Calculations on gaseous PhNO2⁺ (doublet, cation of: nitrobenzene) with ωB97X-D3(BJ) yield a bond length r(N-O) of 1.205 Å, a bond length r(N-C) of 1.493 Å, a shortest C–C bond length of 1.384 Å, a maximum C-C bond length of 1.452 Å and a bond length r(C-H) of 1.095 Å.